At the TASK on r2SCAN geometries level, bulk AlSb (F-43m) in which 1.56% of the antimony sites are occupied by oxygen (impurity density 2.7×10²⁰ cm⁻³) (periodic array of neutral dopants, at the undoped r2SCAN+rVV10 lattice, site symmetry 3m, no spin-orbit coupling) (remark: not checked against measurements) shows a valence-band shift ΔEv relative to the undoped crystal, aligned at the host cores of -0.017 eV, a spectral weight retained by the valence band edge of 86 %, an O-projected weight of the valence-band edge of 0.3 %, a minority-spin VBM minus majority-spin VBM of 0.016 eV, a shift of the conduction band minimum on doping, referenced to the host atomic cores of 0.001 eV and a retained spectral weight at the conduction band minimum (CBM) of 85 %.

At the r2SCAN level, bulk AlAs (F-43m) in which 1.56% of the arsenic sites are occupied by selenium (impurity density 3.4×10²⁰ cm⁻³) (periodic array of neutral dopants, at the undoped r2SCAN lattice, no spin-orbit coupling) (remark: not checked against measurements) shows a valence-band shift ΔEv relative to the undoped crystal, aligned at the host cores of -0.023 eV, a spectral weight retained by the valence band edge of 98 %, a Se-projected weight of the valence-band edge of 0.4 %, a shift of the conduction band minimum on doping, referenced to the host atomic cores of -0.028 eV, a retained spectral weight at the conduction band minimum (CBM) of 99 % and an atom-projected weight of Se at the conduction band edge EC of 1.7 %.